We ran r²SCAN on (111) cleavage through a layer of substitutional F on Si sites in cubic CoSi<sub>2</sub> (space group Fm-3m, no. 225) (fluorite-type structure, 2.05 F per nm² (1 per 4 primitive surface cells), charge-neutral cell, cleaved between atomic planes 1.53 Å apart, Si-terminated on both sides) (remark: not checked against measurements) and found that its rigid ΔW<sub>sep</sub> per F atom (doped minus pure crystal) is -1.79 eV, its critical cleavage stress σ<sub>c</sub> for rigid separation is 25.6 GPa and its relative change in peak traction with respect to the pure crystal is -16.8 %.